[DFT (LDA)] Si-substituted Pca2₁ ZrO2, 6.25% of cation sites, (111) film, +1% biaxial strain, Zr30Si2O64 SQS cell, homogeneous polarization switching via Pbcm with O crossing the cation planes (remark: the same calculation in r2SCAN+rVV10 missed its lab check; the polar phase is strongly distorted; real films switch at far lower fields): ideal coercive field from the steepest point of the switching energy profile, forward = 15.7 MV/cm, intrinsic coercive field from the maximum slope of the switching path, backward = 22.9 MV/cm
[DFT (PBEsol)] polar orthorhombic (Pca21) Hf0.5Zr0.5O2 with Ce on 6.25% of the cation sites, (111) film at +2% biaxial strain, one quasi-random Hf15Zr15Ce2O64 cell, uniform polarization reversal with the polar and spacer layers swapping roles (remark: the same calculation in r2SCAN+rVV10 missed its lab check; another path to the same state is lower; real films switch at far lower fields): ideal coercive field from the steepest point of the switching energy profile, forward = 13.2 MV/cm, intrinsic coercive field from the maximum slope of the switching path, backward = 13.1 MV/cm
[DFT (PBEsol)] wurtzite GaN with Be on 4.17% of the cation sites and O on 4.17% of the anion sites, stress-free, one quasi-random Ga46Be2N46O2 cell, uniform polarization reversal through the layered hexagonal structure (remark: the same calculation in r2SCAN+rVV10 missed its lab check; real films switch at far lower fields): ideal coercive field from the steepest point of the switching energy profile, forward = 35.9 MV/cm, intrinsic coercive field from the maximum slope of the switching path, backward = 35.7 MV/cm
[DFT (PBEsol)] polar orthorhombic Hf0.25Zr0.75O2 (space group Pca2₁), zero stress, single Zr24Hf8O64 SQS cell, homogeneous polarization switching with polar and spacer layers interchanged (remark: the same calculation in r2SCAN+rVV10 missed its lab check; another path to the same state is lower; real films switch at far lower fields): ideal coercive field from the steepest point of the switching energy profile, forward = 16.8 MV/cm, intrinsic coercive field from the maximum slope of the switching path, backward = 16.8 MV/cm
[DFT (PBEsol)] germanium-doped wurtzite Al0.75Sc0.25N (18.8% of the cation sites) with 6.25% compensating cation vacancies, 0 GPa, one Al24Sc12Ge9N48 quasirandom supercell, spatially uniform +P to −P switching through P6_3/mmc (remark: the same calculation in r2SCAN+rVV10 missed its lab check; real films switch at far lower fields): ideal coercive field from the steepest point of the switching energy profile, forward = 15.7 MV/cm, intrinsic coercive field from the maximum slope of the switching path, backward = 16.6 MV/cm
[DFT (r2SCAN)] wurtzite-type Al0.67Sc0.33N substituted with beryllium on 12.5% of the cation sites and compensating nitrogen vacancies on 4.17% of the nitrogen sites, 0 GPa, one Al26Sc16Be6N46 quasirandom supercell, spatially uniform +P to −P switching through P6_3/mmc (remark: the same calculation in r2SCAN+rVV10 missed its lab check; real films switch at far lower fields): ideal coercive field from the steepest point of the switching energy profile, forward = 14.5 MV/cm, intrinsic coercive field from the maximum slope of the switching path, backward = 14.1 MV/cm
[DFT (PBEsol)] wurtzite Al0.67Sc0.33N with Y on 8.33% of the cation sites, (0001) film at +1% biaxial strain, one quasi-random Al28Sc16Y4N48 cell, uniform polarization reversal through the layered hexagonal structure (remark: the same calculation in r2SCAN+rVV10 missed its lab check; real films switch at far lower fields): ideal coercive field from the steepest point of the switching energy profile, forward = 14.2 MV/cm, intrinsic coercive field from the maximum slope of the switching path, backward = 14.3 MV/cm
[DFT (r2SCAN)] Pca21-phase HfO2 doped with 6.25% Al and 3.12% Ti (cation-site basis) and containing 1.56% compensating O vacancies (O-site basis), fully relaxed, one Hf29Al2TiO63 SQS, uniform shift-across (SA) switching path through Pbcm, O passing through the cation planes (remark: the same calculation in r2SCAN+rVV10 missed its lab check; real films switch at far lower fields): ideal coercive field from the steepest point of the switching energy profile, forward = 18.1 MV/cm, intrinsic coercive field from the maximum slope of the switching path, backward = 15.9 MV/cm
[r2SCAN+rVV10] titanium-doped wurtzite Al0.75Sc0.25N (12.5% of the cation sites) with 4.17% compensating cation vacancies, 0 GPa, one Al28Sc12Ti6N48 quasirandom supercell, spatially uniform +P to −P switching through P6_3/mmc (remark: this method missed its lab check; real films switch at far lower fields): ideal coercive field from the steepest point of the switching energy profile, forward = 5.6 MV/cm, intrinsic coercive field from the maximum slope of the switching path, backward = 7.5 MV/cm
[DFT (PBEsol)] polar orthorhombic HfO2 (space group Pca2₁), (011)-oriented film under +2% epitaxial (biaxial) strain, coherent polarization switching through the tetragonal phase (remark: the same calculation in r2SCAN+rVV10 missed its lab check; the tetragonal structure is distorted; real films switch at far lower fields): ideal coercive field from the steepest point of the switching energy profile, forward = 14.7 MV/cm, intrinsic coercive field from the maximum slope of the switching path, backward = 14.7 MV/cm
[DFT (LDA)] polar orthorhombic (Pca21) Hf0.5Zr0.5O2 with In on 3.12% of the cation sites and Ta on 3.12% of the cation sites, fully relaxed, one Hf15Zr15InTaO64 SQS, uniform shift-across (SA) switching path through Pbcm, O passing through the cation planes (remark: the same calculation in r2SCAN+rVV10 missed its lab check; real films switch at far lower fields): ideal coercive field from the steepest point of the switching energy profile, forward = 16.6 MV/cm, intrinsic coercive field from the maximum slope of the switching path, backward = 16.8 MV/cm
[DFT (r2SCAN)] magnesium-doped HfO2 in the polar Pca2_1 phase, Mg on 3.12% of cation sites with compensating V_O on 1.56% of O sites, (001) film, +1% biaxial strain, Hf31MgO63 SQS cell, homogeneous polarization switching with polar and spacer layers interchanged (remark: the same calculation in r2SCAN+rVV10 missed its lab check; real films switch at far lower fields): ideal coercive field from the steepest point of the switching energy profile, forward = 25.8 MV/cm, intrinsic coercive field from the maximum slope of the switching path, backward = 28.6 MV/cm
[r2SCAN+rVV10] polar orthorhombic (Pca21) HfO2 with Gd on 6.25% of the cation sites and Ta on 6.25% of the cation sites, zero stress, single Hf28Gd2Ta2O64 SQS cell, homogeneous polarization switching with polar and spacer layers interchanged (remark: this method missed its lab check; another path to the same state is lower; real films switch at far lower fields): ideal coercive field from the steepest point of the switching energy profile, forward = 14.7 MV/cm, intrinsic coercive field from the maximum slope of the switching path, backward = 15.0 MV/cm
[DFT (LDA)] Mg-doped wurtzite ZnO with Mg on 4.17% of cation sites, 0 GPa, one Zn46Mg2O48 quasirandom supercell, spatially uniform +P to −P switching through P6_3/mmc (remark: the same calculation in r2SCAN+rVV10 missed its lab check; real films switch at far lower fields): ideal coercive field from the steepest point of the switching energy profile, forward = 19.5 MV/cm, intrinsic coercive field from the maximum slope of the switching path, backward = 19.4 MV/cm
[DFT (PBEsol)] Pca21-phase Hf0.5Zr0.5O2 doped with 6.25% Gd and 3.12% Ce (cation-site basis) and containing 1.56% compensating O vacancies (O-site basis), zero stress, single Zr15Hf14Gd2CeO63 SQS cell, homogeneous polarization switching with polar and spacer layers interchanged (remark: the same calculation in r2SCAN+rVV10 missed its lab check; real films switch at far lower fields): ideal coercive field from the steepest point of the switching energy profile, forward = 9.9 MV/cm, intrinsic coercive field from the maximum slope of the switching path, backward = 6.4 MV/cm
[DFT (PBEsol)] In-doped wurtzite Ga0.75Sc0.25N with In on 16.7% of cation sites, 0 GPa, one Ga28Sc12In8N48 quasirandom supercell, spatially uniform +P to −P switching through P6_3/mmc (remark: the same calculation in r2SCAN+rVV10 missed its lab check; real films switch at far lower fields): ideal coercive field from the steepest point of the switching energy profile, forward = 21.4 MV/cm, intrinsic coercive field from the maximum slope of the switching path, backward = 22.0 MV/cm
[DFT (LDA)] polar Pca2₁ phase of Hf0.5Zr0.5O2 with 3.12 cat.% Ta and N on 1.56% of anion sites, fully relaxed, one Zr16Hf15TaO63N SQS, uniform shift-across (SA) switching path through Pbcm, O passing through the cation planes (remark: the same calculation in r2SCAN+rVV10 missed its lab check; real films switch at far lower fields): ideal coercive field from the steepest point of the switching energy profile, forward = 18.9 MV/cm, intrinsic coercive field from the maximum slope of the switching path, backward = 18.3 MV/cm
[DFT (PBEsol)] Y-doped wurtzite GaN with Y on 8.33% of cation sites, ε = 0% (biaxial), (0001) film, Ga44Y4N48 SQS supercell, collective wurtzite-to-wurtzite inversion via the layered-hexagonal geometry (remark: the same calculation in r2SCAN+rVV10 missed its lab check; real films switch at far lower fields): ideal coercive field from the steepest point of the switching energy profile, forward = 39.3 MV/cm, intrinsic coercive field from the maximum slope of the switching path, backward = 39.3 MV/cm
[r2SCAN+rVV10] wurtzite AlN with B on 8.33% of the cation sites and Lu on 8.33% of the cation sites, stress-free, one quasi-random Al40B4Lu4N48 cell, uniform polarization reversal through the layered hexagonal structure (remark: this method missed its lab check; real films switch at far lower fields): ideal coercive field from the steepest point of the switching energy profile, forward = 29.4 MV/cm, intrinsic coercive field from the maximum slope of the switching path, backward = 31.7 MV/cm
[DFT (PBEsol)] Sc-doped wurtzite GaN with Sc on 16.7% of cation sites, 0 GPa, one Ga40Sc8N48 quasirandom supercell, spatially uniform +P to −P switching through P6_3/mmc (remark: the same calculation in r2SCAN+rVV10 missed its lab check; real films switch at far lower fields): ideal coercive field from the steepest point of the switching energy profile, forward = 28.9 MV/cm, intrinsic coercive field from the maximum slope of the switching path, backward = 28.9 MV/cm
[DFT (PBEsol)] Ca-Ge co-doped wurtzite AlN with 8.33% Ca and 8.33% Ge on the cation sites, 0 GPa, one Al40Ca4Ge4N48 quasirandom supercell, spatially uniform +P to −P switching through P6_3/mmc (remark: the same calculation in r2SCAN+rVV10 missed its lab check; real films switch at far lower fields): ideal coercive field from the steepest point of the switching energy profile, forward = 28.3 MV/cm, intrinsic coercive field from the maximum slope of the switching path, backward = 28.1 MV/cm
[DFT (r2SCAN)] polar orthorhombic (Pca21) Hf0.5Zr0.5O2 with Ga on 6.25% of the cation sites and compensating vacancies on 1.56% of the O sites, (111) film at 0% biaxial strain, one quasi-random Hf15Zr15Ga2O63 cell, uniform polarization reversal through the tetragonal structure (remark: the same calculation in r2SCAN+rVV10 missed its lab check; the tetragonal structure is distorted; real films switch at far lower fields): ideal coercive field from the steepest point of the switching energy profile, forward = 7.8 MV/cm, intrinsic coercive field from the maximum slope of the switching path, backward = 4.0 MV/cm
[DFT (LDA)] polar orthorhombic (Pca21) Hf0.5Zr0.5O2 with Sc on 6.25% of the cation sites and Ta on 6.25% of the cation sites, stress-free, one quasi-random Hf14Zr14Sc2Ta2O64 cell, uniform polarization reversal with oxygen crossing the cation planes, through Pbcm (remark: the same calculation in r2SCAN+rVV10 missed its lab check; real films switch at far lower fields): ideal coercive field from the steepest point of the switching energy profile, forward = 16.5 MV/cm, intrinsic coercive field from the maximum slope of the switching path, backward = 16.6 MV/cm
[DFT (LDA)] samarium-doped Hf0.5Zr0.5O2 in the polar Pca2_1 phase, Sm on 6.25% of cation sites with compensating V_O on 1.56% of O sites, fully relaxed, one Hf15Zr15Sm2O63 SQS, uniform shift-across (SA) switching path through Pbcm, O passing through the cation planes (remark: the same calculation in r2SCAN+rVV10 missed its lab check; real films switch at far lower fields): ideal coercive field from the steepest point of the switching energy profile, forward = 17.6 MV/cm, intrinsic coercive field from the maximum slope of the switching path, backward = 16.9 MV/cm
[DFT (LDA)] Sc-doped wurtzite AlN with Sc on 29.2% of cation sites, 0 GPa, one Al34Sc14N48 quasirandom supercell, spatially uniform +P to −P switching through P6_3/mmc (remark: the same calculation in r2SCAN+rVV10 missed its lab check; real films switch at far lower fields): ideal coercive field from the steepest point of the switching energy profile, forward = 11.1 MV/cm, intrinsic coercive field from the maximum slope of the switching path, backward = 10.9 MV/cm
[DFT (PBEsol)] polar orthorhombic (Pca21) HfO2 with Be on 6.25% of the cation sites and compensating vacancies on 3.12% of the O sites, stress-free, one quasi-random Hf30Be2O62 cell, uniform polarization reversal with oxygen crossing the cation planes, through Pbcm (remark: the same calculation in r2SCAN+rVV10 missed its lab check; real films switch at far lower fields): ideal coercive field from the steepest point of the switching energy profile, forward = 21.3 MV/cm, intrinsic coercive field from the maximum slope of the switching path, backward = 14.5 MV/cm
[DFT (r2SCAN)] wurtzite Zn0.67Mg0.33O with uncompensated vacancies on 2.08% of the O sites, stress-free, one quasi-random Zn32Mg16O47 cell, uniform polarization reversal through the layered hexagonal structure (remark: the same calculation in r2SCAN+rVV10 missed its lab check; real films switch at far lower fields): ideal coercive field from the steepest point of the switching energy profile, forward = 13.2 MV/cm, intrinsic coercive field from the maximum slope of the switching path, backward = 13.2 MV/cm
[DFT (r2SCAN)] Sn-doped polar orthorhombic (Pca2_1) HfO2 with Sn on 6.25% of the cation sites and uncompensated vacancies on 3.12% of the O sites, zero stress, single Hf30Sn2O62 SQS cell, homogeneous polarization switching with polar and spacer layers interchanged (remark: the same calculation in r2SCAN+rVV10 missed its lab check; another path to the same state is lower; real films switch at far lower fields): ideal coercive field from the steepest point of the switching energy profile, forward = 14.4 MV/cm, intrinsic coercive field from the maximum slope of the switching path, backward = 12.3 MV/cm
[DFT (r2SCAN)] Gd-doped wurtzite AlN with Gd on 25% of cation sites, 0 GPa, one Al36Gd12N48 quasirandom supercell, spatially uniform +P to −P switching through P6_3/mmc (remark: the same calculation in r2SCAN+rVV10 missed its lab check; real films switch at far lower fields): ideal coercive field from the steepest point of the switching energy profile, forward = 31.4 MV/cm, intrinsic coercive field from the maximum slope of the switching path, backward = 28.7 MV/cm
[DFT (LDA)] wurtzite GaN with Ca on 12.5% of the cation sites and Si on 12.5% of the cation sites, stress-free, one quasi-random Ga36Ca6Si6N48 cell, uniform polarization reversal through the layered hexagonal structure (remark: the same calculation in r2SCAN+rVV10 missed its lab check; real films switch at far lower fields): ideal coercive field from the steepest point of the switching energy profile, forward = 40.5 MV/cm, intrinsic coercive field from the maximum slope of the switching path, backward = 41.5 MV/cm
[DFT (PBEsol)] Ca-Si co-doped wurtzite GaN with 4.17% Ca and 4.17% Si on the cation sites, 0 GPa, one Ga44Ca2Si2N48 quasirandom supercell, spatially uniform +P to −P switching through P6_3/mmc (remark: the same calculation in r2SCAN+rVV10 missed its lab check; real films switch at far lower fields): ideal coercive field from the steepest point of the switching energy profile, forward = 41.1 MV/cm, intrinsic coercive field from the maximum slope of the switching path, backward = 41.3 MV/cm
[r2SCAN+rVV10] yttrium-doped Hf0.5Zr0.5O2 in the polar Pca2_1 phase, Y on 6.25% of cation sites with compensating V_O on 1.56% of O sites, (111) film with εxx = εyy = +3% in the film plane, one Hf15Zr15Y2O63 SQS supercell, all polar units switched together via the tetragonal phase (remark: this method missed its lab check; the tetragonal structure is distorted; real films switch at far lower fields): ideal coercive field from the steepest point of the switching energy profile, forward = 15.2 MV/cm, intrinsic coercive field from the maximum slope of the switching path, backward = 7.1 MV/cm